First-principles data

HgSn2 (Fm-3m) was studied in GGA-PBEsol (remark: doubtful), where its density of states within about 0.2 eV of the Fermi energy equals 0.372 states/eV per atom and its ⟨vF⟩ equals 7.230 10⁵ m/s.